α-cristobalite SiO2(101) with 4.9 single silanols per nm², band of the C-H stretch of CH2 bonded to C and N (the higher in wavenumber of 2 such; one mode per cell) at the reacting site after the step O-H* + SiMe3(NEt2) → O-SiMe2(NEt2)* + CH4, 1.6 nm² cell
functional: PBEsol
remark: the product may have lower forms
⟨d⟩ of the stretching bonds: 1.106 Å